Within DFT-r2SCAN, the (0001) surface of YNbNi2Sn2 (space group #160) (spin-restricted) (remark: may be polar) is found to have a surface energy σ of 1.4 J/m^2.
Within r2SCAN with the coupling to phonons, Nb2Ge (space group #140) (spin-orbit: if heavy) is found to have an electronic heat capacity coefficient calculated with r2SCAN, after any correction for spin-orbit interaction of 8.14 mJ/(mol K²).
Within r2SCAN+rVV10, the (111) surface of Sr4LaTi5O15 (space group #12) is found to have a surface energy σ of 1.5 J/m^2.
Within DFT-r2SCAN, Na2CdSnS4 (space group I-4) is found to have an E_form of -1.0 eV/atom.
K2NaMoF6 (space group #225) was studied in DFT-HSE06, where its birefringence at 193 nm from the HSE06 band structure equals 0.000 and its real part of the complex refractive index at 193 nm from HSE06 bands equals 1.55.
SrNdAlO4 (space group I4mm) was studied in an optimally tuned hybrid (remark: 4f levels left out), where its calculated band gap Eg equals 5.6 eV.
Mo9NiSi6 (space group #121) was studied in r2SCAN, intrinsic part, bands filled at 300 K, where its r2SCAN spin Hall conductivity with spin polarization parallel to the spin current equals 3 ħ/e S/cm and its spin-Hall conductivity (SHC) at the r²SCAN level equals -107 ħ/e S/cm.
Sr2La2O5 (space group #64) was studied in DFT-PBEsol, where its magnetic moment per atom equals 0.0 μB per atom.
SnSi3Te4 (space group #160) was studied in r2SCAN+rVV10, where its E_form equals 0.2 eV/atom.
Ge(OH)Br (space group #2) was studied in an optimally tuned hybrid (PBE-based), where its tuned SR EXX fraction equals 38.7 % and its spread of the Wannier function used for tuning equals 1.90 Å².
Within DFT-r2SCAN, Hf3GeO8 (space group #215) is found to have a κL along a at room temperature (BTE, r2SCAN) of 6.83 W/(m·K), a BTE-calculated b-direction phonon thermal conductivity κph at room temperature in r2SCAN of 6.83 W/(m·K), a lattice thermal conductivity κL in the c direction at room temperature from the phonon BTE with the r2SCAN functional of 6.83 W/(m·K), a thermal-conductivity-weighted median phonon mean free path at room temperature from r2SCAN BTE calculations of 38.3 nm, an isotropic average of the lattice thermal conductivity tensor at room temperature without isotopic disorder (phonon Boltzmann equation, r2SCAN meta-GGA) of 6.85 W/(m·K) and a τ_4ph⁻¹/τ_tot⁻¹ for heat-carrying modes (r2SCAN-BTE, T = 300 K) of 5.1 %.
Within DFT-HSE06, Mg6GeO8 (space group #225) (remark: without LO-TO splitting) is found to have a top zone-centre optical mode of 645 cm^-1.
Within DFT-r2SCAN, Cu2ZnSnTeSe3 (space group #8) is found to have a V/N of 24 A^3/atom.
Within strained cells' stresses (r2SCAN+rVV10), In4Se3 (space group Pnnm) (temperature: 600, carriers: electrons, doping: 19) is found to have a P-wave modulus M as provided to AMSET of 58 GPa.
Within DFT-HSE06, Hg2Ge2AsP3 (space group C2) is found to have a calculated Eg^dir of 0.50 eV, a mass per unit volume of 6.43 g/cm³ and a decomposition energy (negative if stable) of 10 meV/atom.
AgIn3 (space group #166) was studied in r2SCAN, from the Fermi surface, where its ⟨ħω_p⟩ equals 7.85 eV.
ScMoB4 (space group P6/mmm) was studied in DFT-r2SCAN, where its V/N equals 9 A^3/atom.
Nb4Ru (space group #12) was studied in DFT-r2SCAN, where its V/N equals 17 A^3/atom.
Hf5BN4 (space group #166) was studied in DFT-r2SCAN, where its calculated band gap Eg equals 0.0 eV.
Within r2SCAN+rVV10, Er5Co2Te2 (space group #63) (remark: 4f moments left out; the magnetic order is undecided) is found to have a magnetic moment per atom of 0.0 μB per atom.
The (331) surface of C15 HfMo2 was studied in DFT-r2SCAN, where its WF equals 3.8 eV.
TiSn4O10 (space group #136) (temperature: 300) was studied in DFT-PBEsol, where its κL in the highest-conductivity direction (BTE, PBEsol, 300 K) equals 18.47 W/(m·K), its κl,avg (300 K, isotopically pure, BTE, PBEsol) equals 17.33 W/(m·K), its four-phonon scattering fraction for heat-carrying phonons at room temperature (BTE, PBEsol) equals 4.3 %, its phonon mean free path at 50% cumulative lattice thermal conductivity at room temperature (BTE, PBEsol) equals 66.7 nm, its lattice thermal conductivity along the a axis at room temperature from the Boltzmann transport equation with the PBEsol functional equals 15.85 W/(m·K) and its b-axis lattice thermal conductivity κ_lat at room temperature (PBEsol, phonon BTE) equals 15.85 W/(m·K).
Pb4ZrTi3O12 (space group #107) was studied in r2SCANh, where its static εr equals 67. In experiments on PbZr0.25Ti0.75O3 (alloy, tetragonal perovskite, P4mm), the static permittivity is 300 (at 1 kHz, sputtered film on Pt/Ti/Si).
Ca2NdNbO6 (space group #7) was studied in DFT-r2SCAN, where its E_form equals -3.3 eV/atom.
chalcopyrite-type ZnSnSb2 was studied in DFT-r2SCAN, where its mass per unit volume equals 5.63 g/cm³, its decomposition energy (negative if stable) equals -38 meV/atom and its cohesive energy Ec equals 2.57 eV/atom. In the lab, it shows a density of 5.752 g/cm³ (chalcopyrite, X-ray).
InGeSe (space group #166) was studied in HSE06 with spin-orbit coupling, where its E_inv (HSE06, negative for inverted bands) equals 0.52 eV, its HSE06 band gap including spin–orbit coupling equals 0.52 eV and its topologically nontrivial band gap calculated with HSE06 equals 0.00 eV.
Y2Cr2O7 (space group #88) was studied in r2SCAN+U, where its wavenumber of the lowest optical phonon at the Γ point equals 30 cm^-1.
The (001) surface of PrBi2O4Br (space group P4/mmm) was studied in r2SCAN+rVV10 (remark: 4f levels left out), where its IP equals 6.9 eV.
Within DFT-r2SCAN, La2Fe2Ni15 (space group #166) is found to have a max. atomic moment of 3.01 μ_B, a saturation magnetisation μ_0M_s of 0.63 T, an absolute DOS spin polarization at EF of 62 % and an energy by which FM order is favored over the best competing order of 16 meV per magnetic atom.
The (111) surface of Ta2Co6B (space group Fm-3m) was studied in DFT-r2SCAN, where its WF equals 4.8 eV.
Within r2SCAN+U, CeVO4Cl (space group #12) is found to have an E_form of -2.8 eV/atom.
Sr3Ga2P4 (space group #15) was studied in DFT-r2SCAN, where its largest principal value of the r2SCAN BTE lattice thermal conductivity tensor at room temperature equals 2.59 W/(m·K).